crystal, case, functional, remark, initial-state ΔBE(In 1s) vs. the In mean in the defect-free film [eV], initial-state chemical shift of the In 1s XPS binding energy from the same atom's defect-free value [eV]
"a-InGaZnO₄ (low density, 5.24 g/cc)", "In atom (bonded to 6 O; to 5 O without the defect; 2.85 Å from the defect) at interstitial H (charge -1; as a hydroxyl; nearest metals Zn at 2.5 Å, Ga at 2.7 Å, In at 2.9 Å, Ga at 3.3 Å and Ga at 3.6 Å)", r²SCAN, "not checked against measurements; a learned potential made the glass; metals trap two of the electrons, and in HSE06 such forms are almost never as stable as charge +1; includes a lasting rearrangement of the glass; without the cell's charged background, about 0.2 eV higher per unit of positive charge; with the core hole its sign may differ", -0.06, -0.26